Mg$_4$ZnS$_2$Te$_2$Se [Cm]; BEEF-vdW; hole mass (harmonic mean over directions): 0.692 m_e; energy of mixing from Mg4ZnS2Se3 and Mg4ZnS2Te3 in the Imm2 structure: -1.466 meV/atom
Na$_2$SrSnS$_4$ [I-42m]; DFT-PBEsol (remark: without LO-TO splitting); top optical phonon: 336 cm⁻¹
CGe$_5$Si$_2$ [Pmm2]; DFT-PBEsol; volume: 19 Å³ per atom
Cd$_3$ZnSe$_3$Te [Cm], P = 1.5 GPa; DFT-HSE06; calculated band gap: 1.4 eV
Li$_4$Ta$_3$NbO$_{12}$ [Im-3m]; SevenNet-0 (machine-learned potential); longitudinal speed of sound in a polycrystal: 7.439 km/s; transverse speed of sound in a polycrystal: 3.965 km/s; elastic Debye temperature: 567.9 K
cubic magnesium peroxide, (001) biaxial strain, ε = -1%; AM05; energy relative to the unstrained cell: 1.711 meV/atom; mean in-plane stress, positive in tension: -2.869 GPa
ordered Sn$_{0.6}$Si$_{0.3}$Ge$_{0.1}$ [R3m], uniaxial strain ε = +1% along [11-20]; MACE-MPA-0 (machine-learned potential) (remark: without LO-TO splitting); top optical phonon: 299 cm⁻¹
BaSrAl$_4$S$_4$Se$_4$ [C222]; DFT-r2SCAN; volume: 27 Å³ per atom
CsIF2 [P63/mmc]; PET-MAD-S 1.6 (machine-learned potential); elastic constant C11: 20.56 GPa; elastic constant C12: 9.27 GPa; elastic constant C13: 10.41 GPa; elastic constant C33: 18.25 GPa; elastic constant C44: -1.74 GPa
Mg$_2$GeSe$_4$ [I-42m]; DFT-r2SCAN; static permittivity: 7
NaCu2PSe3S [Cm]; DFT-HSE06; energy of formation: -0.5 eV per atom
TaRu$_4$CN$_4$ [P3m1]; SevenNet-0 (machine-learned potential); energy of formation: 0.2 eV per atom
Cu$_4$AgAl$_5$ [P4/mmm]; PET-OMat-S (machine-learned potential); elastic constant C44: 19.42 GPa; Poisson's ratio (Hill average): 0.393; longitudinal speed of sound in a polycrystal: 4.855 km/s; transverse speed of sound in a polycrystal: 2.042 km/s; elastic Debye temperature: 285.1 K
Ba$_2$Br$_5$ [Ibam], (001) biaxial strain, ε = -0.75%; HSE12s; volume: 33 Å³ per atom
GaAl$_3$Sb$_3$As [R3m]; DFT-PBEsol; lowest optical phonon at the zone centre (negative if imaginary): 38.95 cm⁻¹
SnGe$_3$Se$_3$Te [Pm], (001) biaxial strain, ε = -1.6%; r2SCAN+rVV10; energy relative to the unstrained cell: 3.550 meV/atom; mean in-plane stress, positive in tension: -1.406 GPa
RbCsGaF5 [Pmmm]; DFT (LDA); energy of formation: -3.0 eV per atom
ordered Mg$_{0.5}$Zn$_{0.5}$O [R3m], (10-10) biaxial strain, ε = +2.4%; MACE-MPA-0+D3(BJ) (machine-learned potential); energy relative to the unstrained cell: 7.881 meV/atom; mean in-plane stress, positive in tension: 4.353 GPa
Ag4RhNi [I422]; DFT-HSE06; energy of formation: 0.2 eV per atom
MgZn$_5$S$_3$Te$_3$ [P3m1]; sX-LDA; calculated band gap: 0.8 eV
LiAuSn [P6$_3$/mmc]; WC; density of states within about 0.2 eV of the Fermi level: 0.232 states/eV per atom
V$_3$Cr [P4/mmm], in the unit cell of Ta$_3$Cr; optPBE-vdW (remark: doubtful); density of states within about 0.2 eV of the Fermi level: 1.846 states/eV per atom; mean Fermi velocity: 2.576 10⁵ m/s; spin polarisation near the Fermi level: 3.32 %; largest spin moment on one atom: 1.511 μB
L12 Ni$_3$Fe [Pm-3m]; r2SCAN+SOC; net moment: 1.3 μB per atom [lab value: saturation moment per atom 1.2 μB (Cu3Au type, 0 K, ordered state)]
In$_2$Ga$_2$AlAs$_4$P [Cm]; MACE-MPA-0+D3(BJ) (machine-learned potential); longitudinal speed of sound in a polycrystal: 4.650 km/s; transverse speed of sound in a polycrystal: 2.398 km/s; elastic Debye temperature: 275.4 K